DFT results

According to PBE+D3, a (110)-oriented surface of tetragonal ordered Cs₀.₅K₀.₅F in P4/mmm (thickness t = 8.8 Å) has a surface formation energy of 0.25 J/m².